Crystal  Case  Method  Remark  Result
clean Cu(111)  ordered monolayer of the sulfonic acid C10H5F17O3S (R-SO3H → RSO3* + ½ H2, R = 1H,1H,2H,2H-perfluorodecyl), molecules packed at 2.6 per nm², 1 to a cell  r²SCAN+rVV10 on rev-vdW-DF2 geometries  not checked against measurements  SAM formation energy per molecule vs the unfunctionalized surface and gas-phase precursor (negative if exothermic) -1.95 eV; Φ_bare 4.97 eV
bare α-Al2O3(0001)  ordered monolayer of the phosphonic acid C12H11O3P (R-PO(OH)2 → RPO3H* + H*, R = biphenyl-4-yl, H* on a surface anion), 3.41 molecules per nm², 2 per cell  BEEF-vdW on rev-vdW-DF2 geometries  not checked against measurements; protons moved, so the layer isn't quite the equation's product; includes a rearrangement of the surface  SAM formation energy per molecule vs the unfunctionalized surface and gas-phase precursor (negative if exothermic) -3.64 eV